Computed values

| compound | symmetry | system | method | remark | result |
|---|---|---|---|---|---|
| Ga2BAsSb2 | Imm2 | (100) surface, 5.9 Å film | PBE+D3(BJ) | doubtful: it includes the strain energy of another functional's geometry | surface energy 0.70 J/m2 |
| hexagonal RhCo | P-6m2 | (11-20) facet, 4.0 Å slab | revPBE | doubtful: it includes the strain energy of another functional's geometry | surface energy 2.34 J/m2 |
| B1 indium mononitride | - | - | PBEsol | - | density of states within about 0.4 eV of the Fermi level 0.028 states/eV per atom |
| monoclinic TiGe3Si2N8 | Pm | C_{N} defect (site 2 of 8), 1/24 substitution | r2SCAN | doubtful | computed widest gap near the Fermi level 1.228 eV |